Simulation summary

When C4H14CuK2N6O8 in P21/c is calculated with r²SCAN+rVV10, the K0 is 21 GPa.